Gd2SeBr2 (R-3m), (0001) surface by r²SCAN+D4 => surface energy 0.09 J/m2